First-principles data

At the r2SCAN on r2SCAN+rVV10 geometries level, one triplet O2 molecule in Si-rich a-SiN:H with 13 at.% H (Si52N56H16 model) (lowest-energy site in one cell, centered 2.46 Å from the nearest atom of the pristine glass, shortest contact O–H 2.47 Å) (remark: not checked against measurements; the glass is a bond-switching model; the search can miss sites where the gas takes an electron or reacts) shows a ΔE_sol (free gas → dissolved state, negative if exothermic) of 0.11 eV.